DFT results

| Formula | Case | Functional | Remark | IR intensity gained per cell (single-line equivalent at equal height) [km/mol] |
|---|---|---|---|---|
| otherwise H-covered Si(111) | gain peak (mostly the Si-H stretch of SiH bonded to three Si) in the infrared difference spectrum (after less before, reacting groups only, field normal to the surface, 20 cm-1 line width) of the step B2H6(g) → BH3* + BH3(g) (at two neighbouring top atoms (bare Si and bare Si)), 1.2 nm² cell | r2SCAN+rVV10 | not checked against measurements; the product may have lower forms | 9.1 |
| α-cristobalite SiO2(101) with 4.9 single silanols per nm² | gain peak (mostly the O-H stretch of weakly hydrogen-bonded OH bonded to Si; the higher in wavenumber of 2 such) in the infrared difference spectrum (after less before, reacting groups only, field normal to the surface, 20 cm-1 line width) of the step O-H* + BCl3 → O-BCl2* + HCl, 1.6 nm² cell | r2SCAN+rVV10 | not checked against measurements; the product may have lower forms | 1.5 |